Simulation summary

According to r2SCAN, perovskite-type EuRh₃B has a largest atom-resolved magnetic moment of 6.50 Bohr magnetons, a Js of 0.86 T, a magnitude of the spin polarization at the Fermi level of 71 % and an energy change from FM to the most stable non-FM ordering of 47 meV per magnetic atom. At the r2SCAN level, Cr2AsP (Pmma) shows a largest atom-resolved magnetic moment of 2.66 Bohr magnetons, a Js of 0.00 T, a magnitude of the spin polarization at the Fermi level of 0.0 % and an energy change from FM to the most stable non-FM ordering of -46 meV per magnetic atom.